Computed values

| Compound | System | Theory | Remark | Result |
|---|---|---|---|---|
| reaction SiN(C(CH3)(NCH3))(CH3)* → Me-amd* + Si* on Si-terminated NiSi2(111) | Me-amd: N,N'-dimethylacetamidinate | r²SCAN+rVV10//rev-vdW-DF2 | the same calculation in rev-vdW-DF2 missed its lab check | activation energy (E_a) relative to the adsorbed reactant state 0.83 eV |
| elementary step OBO* + * → BO* + O* on Rh(211) | - | r²SCAN+rVV10//rev-vdW-DF2 | the same calculation in rev-vdW-DF2 missed its lab check; the barrier may be too low, as DFT didn't follow the whole path; the slab's lower magnetic state isn't used | activation energy (E_a) relative to the adsorbed reactant state 1.54 eV |
| breakdown of CHCHO already adsorbed on ruthenium (10-15) into HCO* and CH* | - | rev-vdW-DF2 | this method missed its lab check | activation energy (E_a) relative to the adsorbed reactant state 0.78 eV |
| elementary step SiH3SiH* + * → SiH3* + SiH* on Si-terminated TaSi2(10-12) | - | rev-vdW-DF2 | this method missed its lab check | activation energy (E_a) relative to the adsorbed reactant state 0.61 eV |
| elementary step SiF3CH3* + * → CH3* + SiF3* on Si-terminated CoSi2(111) | - | rev-vdW-DF2 | this method missed its lab check | activation energy (E_a) relative to the adsorbed reactant state 2.06 eV; energy of the activated complex relative to the reactant in the gas phase 1.78 eV |
| dissociation of adsorbed CH3C(CH2)OH into adsorbed CH3C(CH)OH and H on the Al/Rh-terminated RhAl(110) surface | - | RPBE//rev-vdW-DF2 | - | activation energy (E_a) relative to the adsorbed reactant state 0.56 eV; energy of the activated complex relative to the reactant in the gas phase 0.53 eV |
| reaction Al(CH3CH(CH2)CH3)Cl* → AlCl* + CH3CH(CH2)CH3* on Al-terminated θ-CuAl2(001) | - | RPBE//rev-vdW-DF2 | - | activation energy (E_a) relative to the adsorbed reactant state 0.60 eV |
| reaction MoH(Cp)* → Mo(Cp)* + H* on Mo(111) | - | r²SCAN+rVV10//rev-vdW-DF2 | the same calculation in rev-vdW-DF2 missed its lab check | activation energy (E_a) relative to the adsorbed reactant state 0.15 eV |